Computed values

Hf₄CoMg [P4/mmm, No. 123]
functional: optPBE-vdW
net moment: 0.1 μB/atom

Fe₆Ga₃AlV₂ [Immm, No. 71]
functional: DFT (r2SCAN)
remark: doubtful
net moment: 0.1 μB/atom